Computed values

Mg2Cd2Te3S (Cm, no. 8) | DFT-PBEsol | hole effective mass mh* harmonically averaged over directions: 0.314 m_e | G_VRH: 13.87 GPa | polycrystalline Young's modulus (Hill): 37.48 GPa | highest Γ-point phonon frequency of the simulation cell: 329.9 cm^-1 | excess enthalpy over a mechanical mixture of Cm MgCdS2 and Cm MgCdTe2: 6.570 meV per atom | ν_VRH: 0.351
MgCd3S2TeSe (Cm, no. 8) | DFT (LDA) | hole effective mass mh* harmonically averaged over directions: 0.263 m_e | excess enthalpy over a mechanical mixture of Fmm2 MgCd3S2Se2 and Fmm2 MgCd3S2Te2: 1.057 meV per atom
Cs2ThCl4Br2 (C2/m, no. 12) | SCAN+rVV10 (remark: doubtful) | hole effective mass mh* harmonically averaged over directions: 2.423 m_e
Ca2SnI6 (C2/m) | rVV10 | hole effective mass mh* harmonically averaged over directions: 0.876 m_e | G_VRH: 7.48 GPa | polycrystalline Young's modulus (Hill): 19.46 GPa | ν_VRH: 0.301
Zn2SnSiN4 (I-4, no. 82) | DFT-r2SCAN | hole effective mass mh* harmonically averaged over directions: 1.158 m_e
Ba2HfOS3 (Immm, no. 71) | MS-PBEl | hole effective mass mh* harmonically averaged over directions: 0.688 m_e
AlInS2Se (Cc, no. 9) | DFT-PBEsol (remark: doubtful) | hole effective mass mh* harmonically averaged over directions: 2.567 m_e
Na3H2At (I4/mmm, no. 139) | WC | hole effective mass mh* harmonically averaged over directions: 1.124 m_e
Na2CuNbS4 (I-42m) | mBJ | hole effective mass mh* harmonically averaged over directions: 2.357 m_e
CsKLiBi (R3m, no. 160) | r²SCAN+rVV10 (remark: doubtful) | hole effective mass mh* harmonically averaged over directions: 0.672 m_e
KLaPbF6 (P3, no. 143) | DFT-r2SCAN | hole effective mass mh* harmonically averaged over directions: 2.648 m_e
CdZn4S4Te (R3m, no. 160) | r²SCAN+rVV10 | hole effective mass mh* harmonically averaged over directions: 0.315 m_e